Calculated properties

Compound  Symmetry  System  Theory  Remark  Result  experiment
BaCoGe (barium cobalt germanide)  P4/nmm  -  r²SCAN  -  DOS within ~0.2 eV of E<sub>F</sub> 0.548 states/eV per atom; spin polarization near E<sub>F</sub> -34.11 %; largest atomic spin magnetic moment 0.054 Bohr magnetons  -
Mg<sub>4</sub>Zn<sub>3</sub>O<sub>7</sub> (magnesium zinc oxide)  Imm2  -  LDA  doubtful: it includes the strain energy of another functional's geometry  heat of formation -2.6 eV atom⁻¹  -
HfZrSbAs(11-20)  P-6m2  thickness t = 5.8 Å  PBEsol  -  electron work function 4.1 eV  -
Pt-Au compound PtAu<sub>2</sub>  P-3m1  -  vdW-DF2  -  DOS within ~0.2 eV of E<sub>F</sub> 0.414 states/eV per atom; Fermi velocity averaged over the Fermi surface 8.271 10⁵ m/s  -
Ti-Pt-Sn compound TiPt<sub>6</sub>Sn  P4/mmm  neutral vacancy on the Ti sublattice, supercell size: 32 atoms  r²SCAN  -  DOS within ~0.4 eV of E<sub>F</sub> 0.507 states/eV per atom  -
Ti-Ta-W compound Ti<sub>5</sub>Ta<sub>5</sub>W<sub>2</sub>  C2/m  -  PBEsol  -  DOS within ~0.4 eV of E<sub>F</sub> 1.364 states/eV per atom  -
Al2S3  C2/m  -  HSE12  -  calculated E<sub>g</sub> (direct) 3.059 eV  Al2S3 (α, P61): band gap = 4.1 eV (300 K)
Hf<sub>2</sub>NiSi<sub>2</sub> (hafnium nickel silicide)  C2/m  neutral H interstitial, 30 atoms per supercell, pure elements as reference  PET-OMat-S (machine-learned potential)  -  formation enthalpy -0.3 eV  -